DFT results

InGa2AlO6 (R3), uniaxial strain ∥ [1-100]: +0.5% | DFT-r2SCAN | volume: 10.1 Å^3/atom
Sn6S5Se (C2/m) | CHGNet 0.3.0 (machine-learned potential) | volume: 25.5 Å^3/atom
BiSbO4 (P21/c) | DFT-PBEsol | avg. NN distance at the Sb site (4 neighbors): 1.933 Å
Y2SSe2 (P-6m2), +2% equibiaxial strain in (0001) | SCAN | energy difference ΔE with respect to the unstrained lattice: 11.97 meV per atom | avg. in-plane stress (+ = tension): 3.104 GPa
HfGeZrTiO8 (I-4), +0.8% equibiaxial strain in (001) | PET-MAD-S 1.6+D3(BJ) (machine-learned potential) | energy difference ΔE with respect to the unstrained lattice: 2.065 meV per atom | avg. in-plane stress (+ = tension): 3.921 GPa
BaSrIrO4 (I4mm), +2.4% equibiaxial strain in (001) | DFT-PBEsol (remark: doubtful) | shortest Ba nearest-neighbour distance: 2.481 Å | longest Ba bond length in the first coordination shell: 2.855 Å
Ta6GeSi (Pm-3), +2% biaxial strain in the (001) plane, other dimensions held | DFT-r2SCAN | density of states within about 0.2 eV of the Fermi energy: 0.979 states/eV per atom | energy difference ΔE with respect to the unstrained lattice: 18.37 meV per atom | avg. in-plane stress (+ = tension): 8.577 GPa
YScInN3 (Cm), +4.5% shear strain between [001] and [010] | DFT-PBEsol | average electron effective mass: 0.36 m_e
titania-II | DFT-HSE06 | calculated lowest direct band-gap energy E_dir: 4.178 eV; vs lab value: TiO2 (anatase, I41/amd): smallest direct gap 3.5 eV
Mo3WSe8 (Pmm2), -0.75% equibiaxial strain in (010) | CHGNet 0.3.0+D3(BJ) (machine-learned potential) | volume: 19.7 Å^3/atom
strontium disilicide (P6/mmm) | DFT-PBE (remark: without LO-TO splitting) | highest optical phonon frequency at Γ: 388 cm-1
Cd3ZnS2Se2 (Cm) | DFT-PBEsol | E_form: -0.61 eV atom⁻¹